* gaseous Si(OMe)3(OPh), name: trimethoxy(phenoxy)silane: binary-encounter-Bethe (BEB) theory on Hartree-Fock orbitals with an ωB97M-V threshold (remark: not checked against measurements) electron-impact total ionization cross section (TICS) at 10 eV 0.460 Å², electron-impact total ionization cross section (TICS) at 12 eV 1.20 Å², electron-impact total ionization cross section (TICS) at 15 eV 3.14 Å², electron-impact total ionization cross section (TICS) at 20 eV 8.14 Å², electron-impact total ionization cross section (TICS) at 30 eV 17.0 Å², electron-impact total ionization cross section (TICS) at 50 eV 25.3 Å²